| crystal | symmetry | system | functional | remark | result | experiment |
|---|---|---|---|---|---|---|
| full-Heusler LiRh2Si | - | - | rev-vdW-DF2 | - | volume 12 Å³ per atom | - |
| rhombohedral rubidium potassium lanthanum chloride (RbK2LaCl6) | No. 146 | +1.5% uniaxial strain along [0001] | r2SCAN meta-GGA | - | energy relative to the unstrained cell 0.240 meV/atom; uniaxial stress, positive in tension 0.144 GPa | - |
| Hf2AsP | R3m | - | DFT-LDA | doubtful: it includes the strain energy of another functional's geometry | formation energy -1.3 eV per atom | - |
| monoclinic hafnium tin platinum selenide (Hf2SnPtSe8) | No. 10 | - | BEEF-vdW | - | volume 28 Å³ per atom | - |
| tetragonal Ti-Ir-Au compound TiIr2Au | No. 123 | - | r2SCAN meta-GGA | - | resistivity from phonons at 300 K (in the basal plane) 21.58 μΩ cm; resistivity from phonons at 300 K (along c) 25.89 μΩ cm; electron-phonon coupling constant λ 0.365; electrons' mean free path at 300 K 5.480 nm | - |
| Hg2Mg2STe2Se | Amm2 | - | r2SCAN meta-GGA | - | formation energy -0.7 eV per atom | - |
| α-MgCl2 | R-3m | +1.8% shear strain between [1-100] and [11-20] | PBEsol+D3 | - | computed band gap 5.4 eV | unstrained MgCl2 (R-3m): band gap = 9.2 eV |
| orthorhombic Cd2OSe | No. 62 | - | SOGGA | - | formation energy -0.7 eV per atom | - |